Calculated properties

According to WC, a sheet of Sc3SbAs2Se3Te6 (remark: doubtful: the cell and its end members may not have kept one structure) has an alloy formation energy referenced to the corresponding ScSbSeTe2 and ScAsSeTe2 sheets of -0.350 meV/atom.